Pb2SnS2Te (Immm), -4.5% biaxial strain in the (001) plane, other dimensions held
functional: PET-OMat-S (machine-learned potential)
energy relative to the unstrained cell: 39.52 meV/atom
mean in-plane stress, positive in tension: -5.384 GPa

CdZnCl4, sheet, +3.6% biaxial strain in its plane
functional: MACE-MPA-0 (machine-learned potential)
energy relative to the unstrained cell: 13.48 meV/atom
mean in-plane stress, positive in tension: 1.335 N/m

SiGe (Cm), +1.6% biaxial strain in the (010) plane, other dimensions held
functional: r2SCAN
energy relative to the unstrained cell: 7.135 meV/atom
mean in-plane stress, positive in tension: 3.254 GPa

Cu2ScAlO4 (P-6m2), +3% biaxial (11-20) strain at constant perpendicular cell length
functional: MACE-MPA-0 (machine-learned potential)
energy relative to the unstrained cell: 22.77 meV/atom
mean in-plane stress, positive in tension: 9.652 GPa

lead zirconate titanate 50/50 (Pb2ZrTiO6) (Pmm2), -1% isotropic strain within the (010) plane
functional: r2SCAN
remark: doubtful: it includes the strain energy of another functional's geometry
energy relative to the unstrained cell: -2.063 meV/atom

Mg2ZnO3 (P-6m2), +1.2% uniaxial strain along [1-100]
functional: PBE
energy relative to the unstrained cell: 0.465 meV/atom
uniaxial stress, positive in tension: 1.190 GPa

CdZnGa4O8 (F-43m), uniaxial strain ∥ [110]: -2.4%
functional: GFN1-xTB (tight binding)
energy relative to the unstrained cell: 1.987 meV/atom
uniaxial stress, positive in tension: -2.285 GPa

Ga3AlAs4 (R3m), uniaxial strain ∥ [1-100]: +1.5%
functional: PET-OMat-S (machine-learned potential)
energy relative to the unstrained cell: 1.724 meV/atom
uniaxial stress, positive in tension: 1.517 GPa

Fe3PtNi3 (R3m), +2.4% biaxial (0001) strain at constant perpendicular cell length
functional: PBE
remark: doubtful
energy relative to the unstrained cell: 17.76 meV/atom

CdHgTe2 (P3m1), +1% biaxial strain in the (0001) plane
functional: TPSS
energy relative to the unstrained cell: 1.445 meV/atom
mean in-plane stress, positive in tension: 0.634 GPa

InGa5As6 (P3m1), -2% uniaxial strain along [0001]
functional: PBEsol
energy relative to the unstrained cell: 3.685 meV/atom
uniaxial stress, positive in tension: -2.632 GPa

PdNiGe2 (Pmc21), uniaxial strain ∥ [010]: -1.5%
functional: SevenNet-l3i5 (machine-learned potential)
energy relative to the unstrained cell: 0.628 meV/atom
uniaxial stress, positive in tension: -0.871 GPa

Ru2Co3Au3 (P4mm), +2% strain along [100], no Poisson relaxation
functional: MACE-MPA-0 (machine-learned potential)
energy relative to the unstrained cell: 3.760 meV/atom
uniaxial stress, positive in tension: 4.040 GPa

Ge5SiN8 (R-3m), +1.5% biaxial strain in the (11-20) plane
functional: PET-MAD-S 1.6+D3(BJ) (machine-learned potential)
energy relative to the unstrained cell: 7.776 meV/atom
mean in-plane stress, positive in tension: 8.506 GPa

Al5InGa2Sb2As6 (Pm), +2% uniaxial strain along [010], other dimensions held
functional: MACE-MPA-0 (machine-learned potential)
energy relative to the unstrained cell: 3.216 meV/atom
uniaxial stress, positive in tension: 1.973 GPa

Hf2Mo3C5 (R-3m), +1% isotropic strain within the (0001) plane
functional: PET-MAD-S 1.6 (machine-learned potential)
energy relative to the unstrained cell: 3.594 meV/atom
mean in-plane stress, positive in tension: 5.236 GPa

InGaAl2AsP2Sb (Pm), strained +1.5% in shear between [001] and [010]
functional: PBEsol
energy relative to the unstrained cell: 0.474 meV/atom
shear stress: 0.419 GPa

BiMn2ScO6 (R3), -2.4% biaxial (0001) strain at constant perpendicular cell length
functional: MACE-MPA-0 (machine-learned potential)
energy relative to the unstrained cell: 16.21 meV/atom
mean in-plane stress, positive in tension: -9.214 GPa

L12 Ni3Pt (Pm-3m), +2.25% biaxial strain in the (001) plane, other dimensions held
functional: MEAM (force field)
energy relative to the unstrained cell: 15.94 meV/atom
mean in-plane stress, positive in tension: 8.959 GPa

Ge2Bi2Te5 (Cm), +2% biaxial (010) strain at constant perpendicular cell length
functional: PET-OMAD-S (machine-learned potential)
energy relative to the unstrained cell: 5.541 meV/atom
mean in-plane stress, positive in tension: 1.346 GPa

FePtNi2 (P-6m2), uniaxial strain ∥ [1-100]: -2.4%
functional: MACE-MPA-0 (machine-learned potential)
energy relative to the unstrained cell: 4.266 meV/atom
uniaxial stress, positive in tension: -4.647 GPa

InGa3As2Sb2 (Cmm2), +2% isotropic strain within the (001) plane
functional: PBE+D3
energy relative to the unstrained cell: 5.333 meV/atom
mean in-plane stress, positive in tension: 1.485 GPa

InGaAl2P4 (R3m), -3% biaxial strain in the (0001) plane, other dimensions held
functional: PBEsol
energy relative to the unstrained cell: 25.30 meV/atom
mean in-plane stress, positive in tension: -6.672 GPa

BiCu3S3 (R-3), -1.6% isotropic strain within the (0001) plane
functional: PBEsol
energy relative to the unstrained cell: 3.988 meV/atom
mean in-plane stress, positive in tension: -2.154 GPa

K2Ag2SeTe (P4mm), +2.4% uniaxial strain along [001]
functional: PBEsol
energy relative to the unstrained cell: 1.302 meV/atom
uniaxial stress, positive in tension: 0.638 GPa

Mg5ZnO6 (C2/m), +1.5% isotropic strain within the (010) plane
functional: rigid-ion Morse (force field)
energy relative to the unstrained cell: 4.498 meV/atom
mean in-plane stress, positive in tension: 4.959 GPa

Al3AsSb2 (P3m1), +4.5% shear strain between [0001] and [1-100]
functional: PBE
energy relative to the unstrained cell: 5.218 meV/atom
shear stress: 1.327 GPa

CSi3 (P3m1), uniaxial strain ∥ [0001]: -2.4%
functional: PET-OMAD-S (machine-learned potential)
energy relative to the unstrained cell: 7.154 meV/atom
uniaxial stress, positive in tension: -6.553 GPa

W2MoSi6 (C222), -3.6% biaxial (010) strain at constant perpendicular cell length
functional: LDA
energy relative to the unstrained cell: 71.13 meV/atom
mean in-plane stress, positive in tension: -26.09 GPa

8H-carborundum, -1.5% isotropic strain within the (10-10) plane
functional: PBEsol
remark: doubtful
energy relative to the unstrained cell: 8.224 meV/atom

Ga2NAs (P3m1), +2% strain along [11-20], no Poisson relaxation
functional: MACE-MPA-0 (machine-learned potential)
energy relative to the unstrained cell: 2.056 meV/atom
uniaxial stress, positive in tension: 1.921 GPa

SnSi3C4 (Amm2), +4.5% uniaxial strain along [001]
functional: PBE
energy relative to the unstrained cell: 19.29 meV/atom
uniaxial stress, positive in tension: 12.08 GPa